NaCuI<sub>6</sub> (sodium copper iodide) [P-1], same cell size and shape as NaAuI<sub>6</sub> by PET-OMAD-S (machine-learned potential) → bulk modulus 7 GPa
Ni-Ag compound Ni<sub>4</sub>Ag<sub>5</sub> [I4/mmm] by r2SCAN meta-GGA → bulk modulus 127 GPa